Computed values

r2SCAN+rVV10 predicts that RuSiO5 (C2/m) has a total magnetic moment per atom of 0.00 μB per atom. r2SCAN gives CaHf2O5 (P21/c) a total magnetic moment per atom of 0.00 μB per atom. r2SCAN+rVV10 gives Au2RuSe3 (P21) a total magnetic moment per atom of 0.00 μB per atom. r2SCAN gives SmRu2Al10 (Cmcm) (remark: 4f moments left out) a total magnetic moment per atom of 0.00 μB per atom. r2SCAN gives MnCuGa (Imma) a total magnetic moment per atom of 0.00 μB per atom. r2SCAN gives ordered Cs0.125Rb0.875Au (R-3m) a total magnetic moment per atom of 0.00 μB per atom. r2SCAN+U+rVV10 gives LiV6OF23 (P1) (remark: the magnetic order is undecided) a total magnetic moment per atom of 0.06 μB per atom. r2SCAN+rVV10 gives BaWS4 (I41/a) a total magnetic moment per atom of 0.00 μB per atom. PBEsol predicts that FeRuSi (Pnma) has a total magnetic moment per atom of 0.00 μB per atom. r2SCAN predicts that IrAg (P4/nmm) has a total magnetic moment per atom of 0.00 μB per atom. r2SCAN+rVV10 gives Sc2(SeO3)3 (R3m) a total magnetic moment per atom of 0.00 μB per atom. r2SCAN+rVV10 predicts that CaAuBi (F-43m) has a total magnetic moment per atom of 0.00 μB per atom. r2SCAN predicts that SrBi2SiO6 (P21/c) has a total magnetic moment per atom of 0.00 μB per atom. r2SCAN gives CrNb8VO7 (P4/mmm) (remark: the magnetic order is undecided) a total magnetic moment per atom of 0.08 μB per atom. r2SCAN+U+rVV10 predicts that CuZn9O10 (P1) has a total magnetic moment per atom of 0.00 μB per atom. r2SCAN gives ordered Ge0.25Si0.75O2 (P3221) a total magnetic moment per atom of 0.00 μB per atom. r2SCAN+U+rVV10 gives FeO(OH)·H2O (P1) a total magnetic moment per atom of 0.00 μB per atom. r2SCAN+rVV10 gives HfInBiSe (P2) a total magnetic moment per atom of 0.00 μB per atom. r2SCAN predicts that Al3B2 (Pn-3m) has a total magnetic moment per atom of 0.04 μB per atom. r2SCAN gives LiTiPtAl (F-43m) a total magnetic moment per atom of 0.00 μB per atom. r2SCAN gives HfNi2N (I4/mmm) a total magnetic moment per atom of 0.00 μB per atom. r2SCAN+rVV10 gives V3NiSb5 (Pm) a total magnetic moment per atom of 0.00 μB per atom. r2SCAN+rVV10 predicts that InAlSnO4 (Pnma) has a total magnetic moment per atom of 0.00 μB per atom. r2SCAN+rVV10 gives Pt2ScInTe5 (I4/mcm) a total magnetic moment per atom of 0.00 μB per atom.